{"compound": "bare NiSi (010) substrate (Pnma axes, b < a, c)", "system": "I atom (bonded to Si, and to Ni of the surface) of intact adsorbed SiI4, coverage 0.89 per nm²", "method": "r2SCAN ΔSCF on r2SCAN+rVV10 geometries", "remark": "not checked against measurements; the thin slab distorts; the surface is metastable, as it has a lower form; partly dissociated, with a bond stretched by over 18%; at best metastable, as a reacted form is lower", "core-level I 3d5/2 binding-energy shift (relative to I bonded to Si in gaseous SiI4, after adding the adsorbate-free surface's work function) [eV]": -2.20, "initial-state part of the I 3d5/2 shift (relative to I bonded to Si in gaseous SiI4, after adding the adsorbate-free surface's work function) [eV]": 0.33, "final-state (screening) part of the I 3d5/2 shift (relative to I bonded to Si in gaseous SiI4, after adding the adsorbate-free surface's work function) [eV]": -2.53}
{"compound": "reaction AlBrI* → AlI* + Br* on Al-terminated D023-ZrAl3(110)", "method": "r2SCAN+rVV10//rev-vdW-DF2", "remark": "this method puts whole depositions too far uphill", "reaction energy (each species adsorbed separately) [eV]": 0.04}